[WC] TiSnS4, two-dimensional crystal: work function = 6.30 eV
[optB88-vdW] Ti2Sn2S7Se, two-dimensional crystal, uniaxial strain εxx = +3.2%, x ∥ shortest lattice vector: work function = 6.30 eV
[HSE06 hybrid DFT] Sn3WS4Se4, two-dimensional crystal (remark: doubtful: this k-mesh is coarse for a metal): work function = 5.37 eV
[r2SCAN meta-GGA] V3SnS8, sheet: work function = 5.95 eV